Calculated properties

compound & space group & case & method & remark & result \\
\hline
wurtzite gallium mononitride & - & complex formed by substitutional Be on the Ga site and a Li interstitial defect, defect charge of 0 & r2SCAN meta-GGA & - & Bader charge of one Ga atom 3.6 Å from the defect center 1.59 e; Bader charge of one Ga atom 3.9 Å from the defect center 1.61 e; Bader charge of one Ga atom 4.0 Å from the defect center 1.61 e \\
MoOCl$_{4}$ on Si-terminated tetragonal MoSi$_{2}$(112) with 6.5 CH$_{3}$ nm⁻² preadsorbed & - & supercell area of 1.24 nm² & rev-vdW-DF2 & the surface itself rearranges; the layer rearranges into a higher form than its reference, and a lower one may exist; an adsorbed state may be short-lived; the layer has a lower arrangement that the search missed; may include a further rebuilding of the surface & net Bader charge of the adsorbate -2.37 e; change in surface work function after adsorption 1.15 eV; harmonic ν$_{max}$ of the adsorbate 688 1/cm \\
reaction intermediate for cleavage of the Al–N bond in Al(OH)$_{2}$(H$_{2}$O)-NH$_{2}$ (AlN cluster model) by HF in aqueous solution & - & 3 further explicit waters, etchant at 1 mol/L, a path on which the metal first binds the new group; at this point: with the bond whole and a new group other than water on the metal & B3LYP-D4/C-PCM & - & Al–N(leaving group) distance 2.042 Å; new Al–F bond length 1.734 Å; angle subtended at the central atom by the added group and the leaving group 90 deg \\
atomic Cl adsorbed on Al/Cu-terminated η2-CuAl(001) (axes b < c < a) & - & - & detailed balance with unit sticking on rev-vdW-DF2 & this method missed its lab check on binding energies & log10 k$_{des}$ (s⁻¹) at 200 °C -28.9; log10 k$_{des}$ (s⁻¹) at 300 °C -21.5; log10 k$_{des}$ (s⁻¹) at 400 °C -16.2 \\
amorphous In-Ga-Zn oxide (In:Ga:Zn = 2:1:1) & - & Zn atom (bonded to 4 O; 2.15 Å from the defect) at an O vacancy with one H 3.1 Å away (charge -1; as H on metal; the missing O was bonded to 1 Ga and 2 Zn; the metals nearest to the vacant site are Zn at 1.6 Å, Ga at 1.6 Å, Zn at 2.2 Å, Zn at 2.6 Å and In at 3.3 Å) & HSE06 on r²SCAN geometries & such values missed their lab check; a learned potential made the glass; the structure isn't a minimum in HSE06; it may ionize in a larger cell; metals trap two of the electrons, and in HSE06 such forms are almost never as stable as charge +1 & ⁶⁷Zn NMR quadrupolar coupling parameter C_Q -29.0 MHz \\
the gas-phase dissociation NbCl4(NHtBu)⁺ → NbCl3(NHtBu)⁺ + Cl & - & - & ωB97M-V//ωB97X-D3(BJ) & not checked against measurements; the ion is at best metastable & fragmentation energy at 0 K 1.33 eV \\
amorphous Si$_{40}$O$_{70}$ (SiOₓ, x = 1.75) & - & one He atom, static, min.-energy site, 1 cell, d(center–nearest atom) = 3.16 Å in pristine glass, min. contact d(He···O) = 3.15 Å & r²SCAN+rVV10 & the glass is a bond-switching model & helium partial charge from Bader analysis -0.01 e; maximum atomic displacement of the glass 0.02 Å; glass deformation energy E$_{def}$ 0.00 eV \\
indium gallium zinc oxide & P2/m & complex formed by substitutional F on the O site and a F interstitial defect, cation-ordered structure, O site coordinated by 2 Ga + 2 Zn, average distance 1.99 Å, total magnetic moment 2 μB for q = +2 and 1 μB for q = +1, metastable configuration for q = +1 & DD-r²SCAN & such values missed their lab check & effective harmonic phonon energy of the q = +2 potential energy curve in the +2/+1 configuration coordinate diagram 29 meV; relaxation energy in charge state +1, from the equilibrium geometry of charge state +2 1.33 eV; Huang-Rhys parameter for charge state +1, from the relaxed geometry of charge state +2 40; effective harmonic phonon energy of the q = +1 potential energy curve in the +2/+1 configuration coordinate diagram 29 meV; luminescence band width at 0 K for capture of an electron by the defect with charge +2 0.51 eV \\
AlH$_{3}$I adsorbed on the Al/Cu-terminated (101) surface of θ-CuAl$_{2}$ & - & - & rev-vdW-DF2 & this method missed its lab check & E$_{f}$ [reference phases: Al(s), HI(g), H$_{2}$(g)] -1.63 eV \\
cubic yttrium(III) oxide & - & substitutional Si on the Y site, charge +2, C1 but nearly C2 symmetry, local vibrational mode: the highest of 4, mainly a stretch of O-Si & r2SCAN meta-GGA & - & fractional contribution to the mode's kinetic energy from the larger contributor of 2 oxygen atoms 1.68 Å from the defect's silicon 0.46; KE(defect Si)/KE(mode) 0.41; fractional contribution to the mode's kinetic energy from the smaller contributor of 2 oxygen atoms 1.68 Å from the defect's silicon 0.07; displacement angle θ relative to ⟨110⟩ (defect Si) 16 deg \\
rhodium monosilicide & Pnma & Pd diffusing by the vacancy mechanism, Si-substitutional, in a pair with V_Si, axes chosen so that c > a > b & RPBE on r²SCAN geometries & not checked against measurements; activation energies built on it missed their lab check & migration energy along [010] 0.62 eV; upper bound on the migration barrier for three-dimensional diffusion 1.75 eV; E$_{saddle}$,max (solute hops) − E$_{min}$ (solute–vacancy pair) 0.02 eV \\
monoclinic hafnium dioxide & - & complex formed by substitutional Al on the Hf site and substitutional Y on the Hf site, charge -1, spin 1/2, about C1 symmetry, nucleus: Hf with 7 O at 2.07 to 2.21 Å, 3.17 Å from the atom with the most spin & PBEsol on HSE06 geometries & this charge is never the stable one & spin-up minus spin-down electron count in the atom's Voronoi cell -0.004 electrons \\